First-principles data

Within transition-state theory on optB88-vdW//r2SCAN+rVV10, the reaction O-[C3H9Si]* + HfCp(NMe2)3 → O-Hf(C5H5)(NMe2)2* + [C3H9Si]NMe2 (HfCp(NMe2)3 = (cyclopentadienyl)tris(dimethylamido)hafnium) at a full inhibitor layer of (dimethylamino)trimethylsilane (bound by SiMe3(NMe2) + H* → SiC3H9* + C2H7N; 2.8 per nm²) on a-SiO2 with a surface OH coverage of 4.1 per nm² (1.45 nm² surface unit cell, gas-phase pressure of 10 Pa) (remark: not checked against measurements; an unconfirmed saddle; one patch of a glass that a learned potential made; the slab has a lower form; with estimated vibrations) is found to have a log10 of net reaction events per site per second at 150 °C, disregarding competing reactions of -28.9, a log10 of net reaction events per site per second at 250 °C, disregarding competing reactions of -24.3 and a log10 of net reaction events per site per second at 350 °C, disregarding competing reactions of -21.2.